DFT results

| Compound | Case | Method | Remark | Result |
|---|---|---|---|---|
| reaction cyclo[CH(Si)CHCHCHCH]* → (Cp)* + Si* on Si-terminated CoSi2(111) | - | optB88-vdW//rev-vdW-DF2 | the same calculation in rev-vdW-DF2 missed its lab check | activation energy (Ea) relative to the adsorbed reactant state 0.52 eV |
| fluorine substituting for oxygen in amorphous InGaZnO₄ with a low density of 5.53 g/cm³ | first shell of the O site before the defect is introduced: Zn at 1.96 Å, In at 2.05 and 2.07 Å | hybrid DFT (HSE06) | a learned potential made the glass; not checked against measurements; one site in one model; the ion has left its site, so it's more like an interstitial near a neutral vacancy | (-/+) level's depth below the conduction band minimum -0.16 eV |
| Nb(110) substrate with a pseudomorphic Pd coating | 3 ML thick | r2SCAN+rVV10 | - | Φ 5.05 eV; minimum interatomic distance between the first monolayer and substrate Nb 2.68 Å; Bader partial charge per atom in the first layer -0.42 e; unsigned Hirshfeld spin moment per atom in the outermost layer 0.29 μ_B; first moment of the top layer's d-projected DOS relative to EF -1.58 eV |
| formation of Ir* and Cl* from IrCl* on the Ir(111) surface with O preadsorbed at an areal density of 9.7 nm⁻² | supercell area of 1.03 nm² | RPBE//rev-vdW-DF2 | this method puts whole depositions too far uphill; the layer rearranges into a higher form than its reference, and a lower one may exist; the search may have missed a lower arrangement of the layer | ΔEr (each adsorbed species calculated separately) 0.87 eV |
| oxygen vacancy (V_O) close to the interface between amorphous HfO₂ and amorphous In₃GaZn₂O₈ | 0.0 Å into the a-HfO₂ from interface 2 | HISS | one site in one model; shallow levels aren't counted; includes a wider rearrangement of the stack; a lower structure may be missing | thermodynamically stable charge state for all Fermi levels in the gap of amorphous In₃GaZn₂O₈ 2 e |
| amorphous HfO2 with 6.7 OH per nm² | reaction [C4H9S]* + HfCp2Me2 → Me* + [C4H9S]Hf(C5H5)2Me (HfCp2Me2 = bis(cyclopentadienyl)dimethylhafnium) at a full inhibitor layer of butanethiol (bound by BuSH + OH* → C4H9S* + H2O; 3.3 per nm²), 1.19 nm² cell | r2SCAN+rVV10 | not checked against measurements; one patch of a glass that a learned potential made; the separated products may be too high | ΔEr for non-interacting reactants going to non-interacting products 0.34 eV |
| polar Pca2₁ Hf₀.₅Zr₀.₅O₂ containing La on 6.25% of cation sites together with compensating O-site vacancies on 1.56% of O sites | (001) film, in-plane biaxial strain -1%, a single quasi-random Hf₁₅Zr₁₅La₂O₆₃ configuration, best (lowest) unconstrained path found for reversing P in 32 f.u. | HSE06 on r2SCAN+rVV10 geometries | not checked against measurements | polarisation switching barrier 45.2 meV per formula unit |
| reaction step from Zn(C₂H₅)* and MoOF₄* to Zn(C₂H₅)F* and MoOF₃* on the Mo(110) facet | - | harmonic transition-state theory on RPBE//rev-vdW-DF2 | only an estimate, as no saddle converged | log10 of the forward reaction rate per site in s⁻¹ at unit coverages and 200 °C 2.9; log10 of the forward reaction rate per site in s⁻¹ at unit coverages and 300 °C 4.7; log10 of the forward reaction rate per site in s⁻¹ at unit coverages and 400 °C 6.0; log10(k_rev/s⁻¹) at 300 °C, per site at unit coverages 6.0 |
| bare Si(100), with buckled dimers (p(2×2)) | surface Si atom (bonded to 3 Si, and to Ge of the adsorbate; 0.3 Å below the adsorbate-free surface's top heavy atom) beside reacted GeH4 (split into GeH3 (on Si) and H (on Si)), coverage 0.85 per nm² | PBEsol ΔSCF on r2SCAN+rVV10 geometries | its lab check passed, but had no case like this; other products may be lower | binding energy Eb of the silicon 2p3/2 level with respect to the vacuum level of the surface without adsorbates (calibrated to one measured line) 104.58 eV; Si 2p3/2 BE shift from the substrate signal 0.24 eV |
| F-containing a-SiO₂ after O → 2 F exchange at 4.1 O/nm² (rearranged structure) | removal of one surface atom as SiF4(g), 1.45 nm² supercell | r2SCAN+rVV10 | not checked against measurements; a rebuilt layer, which a real surface needn't reach; an upper bound; one patch of a glass that a learned potential made | energy cost of removal at the easiest site found, with any ligands abstracted from the surface 0.87 eV |
| amorphous-phase Ga₂O₃ | O atom (bonded to 3 Ga; 3.88 Å from the defect) at interstitial H (charge -1; as a hydroxyl; nearest metals Ga at 2.5 Å, Ga at 2.5 Å, Ga at 2.8 Å, Ga at 3.0 Å and Ga at 3.0 Å) | HSE06 on r2SCAN geometries | such values missed their lab check; a learned potential made the glass; metals trap two of the electrons, and in HSE06 such forms are almost never as stable as charge +1; includes a lasting rearrangement of the glass | electric quadrupole coupling constant C_Q of the O-17 nucleus 7.10 MHz |
| B-substituted Al₀.₇₅Sc₀.₂₅N in the layered hexagonal phase, kept flat, with B at 8.33% cation-site occupancy | lattice-matched in plane to wurtzite (0001), biaxially strained by -2%, one SQS supercell (Al₃₂Sc₁₂B₄N₄₈) | DFT-PBEsol | not checked against measurements | energy relative to the wurtzite film 261.3 meV per formula unit |